crystal & symmetry & system & method & remark & result \\
\hline
Al3Sb2Se & Immm & - & DFT-LDA & doubtful: it includes the strain energy of another functional's geometry & enthalpy of formation -0.20 eV atom⁻¹ \\
ordered Cd₀.₅Hg₀.₅S₀.₇₅Se₀.₂₅ & Pm, #6 & (010) in-plane biaxial strain of -2.25%, no out-of-plane cell relaxation & DFT-LDA & - & elastic strain energy 8.794 meV/atom; mean in-plane stress (negative in compression) -2.262 GPa \\